crystal, case, theory, remark, result
amorphous SiO2 surface with an OH density of 4.1 nm⁻², "reaction phenol → OPh* + H* (by O-H scission, opening one of the surface's Si-O bonds), surface cell area 1.45 nm², p = 10 Pa", transition-state theory on HSE06-D3(BJ)//r²SCAN+rVV10, "r2SCAN+rVV10 missed its lab check on sticking probabilities; a lower path may exist; one patch of a glass that a learned potential made; the adsorbed and transition states count from slightly different forms of the surface; the product can fall back, so it assumes a further step that takes 1 s; the slab has a lower form; with estimated vibrations", "log10 of the net rate per site in s⁻¹, ignoring competing reactions (150 °C) -6.3; log10 of the net rate per site in s⁻¹, ignoring competing reactions (250 °C) -5.5; log10 of the net rate per site in s⁻¹, ignoring competing reactions (350 °C) -6.7; log10 of the net rate per site in s⁻¹, ignoring competing reactions (450 °C) -7.7"
amorphous Al2O3 with 7.2 OH per nm², "reaction [C2H5O]* + Hf(NMe2)4 → NMe2* + [C2H5O]Hf(NMe2)3 (Hf(NMe2)4 = tetrakis(dimethylamido)hafnium) at a full inhibitor layer of ethanol (bound by EtOH + OH* → C2H5O* + H2O; 5.4 per nm²), 1.11 nm² cell, gas at 10 Pa", transition-state theory on optB88-vdW//r²SCAN+rVV10, "not checked against measurements; from a constrained structure, not a true saddle; in the adsorbed product the ligand only bridges to the surface; one patch of a glass that a learned potential made; the products lie above the transition state; the slab has a lower form; with estimated vibrations", log10 of the reverse rate constant in s⁻¹ (250 °C) 10.0
nitrogen–mercury neutral-atom pair in isolation, "pair energy minus the sum of the isolated-atom energies, lowest state found", scalar-relativistic r²SCAN, not checked against measurements, interaction energy (1.8 Å apart) 1.221 eV; interaction energy (2 Å apart) 0.316 eV; interaction energy (2.2 Å apart) 0.029 eV; interaction energy (2.4 Å apart) -0.044 eV
the gas-phase dissociative electron attachment e⁻ + MoCp2Cl2 → MoCp2Cl + Cl⁻, -, B2GP-PLYP-D3(BJ)//ωB97X-D3(BJ), not checked against measurements, thermochemical threshold energy at 0 K -0.44 eV
oxidation of the Si–H bond in the silicon cluster model Si(SiH3)F2–H by HO2⁻ in aqueous solution, "with 3 extra water molecules treated explicitly, 1 mol L⁻¹ etchant, oxidation via a multistep mechanism", ωB97M-V/C-PCM//B3LYP-D4, this method missed its lab check, "Gibbs energy of the reactant complex relative to the separated reactants (25 °C) 15.6 kJ/mol; Gibbs energy of the intermediate relative to the separated reactants (adduct, 25 °C) -58.4 kJ/mol; Gibbs energy of the product complex relative to the separated reactants (25 °C) -505.5 kJ/mol"
polar orthorhombic (Pca21) Hf0.5Zr0.5O2 with In on 12.5% of the cation sites and Ta on 12.5% of the cation sites, "stress-free, one SQS (Hf12Zr12In4Ta4O64), homogeneous switching, polar layers become spacers and spacers become polar", PBEsol, the same calculation in r2SCAN+rVV10 missed its lab check; real films switch at far lower fields, intrinsic coercive field from the path's steepest slope (forward) 11.5 MV/cm; intrinsic coercive field from the path's steepest slope (backward) 11.3 MV/cm
O3 adsorbed on bare rutile TiO2(110), "coverage 0.87 per nm², intact", r²SCAN+rVV10, "the gap nearly closes, so it's sensitive to the cell and method", shortest bond from adsorbate O to surface Ti 2.27 Å; largest change in O-O bond length on adsorption 0.022 Å
"wurtzite ZnO with 50% Mg on the cation sublattice, the Mg atoms filling neighboring basal planes in turn", "free of stress, Zn24Mg24O48 per cell, easiest unconstrained route found for 180° polarization switching in 48 formula units", r²SCAN+rVV10, not checked against measurements; its saddle is one of uniform reversal, switching barrier 33.0 meV per formula unit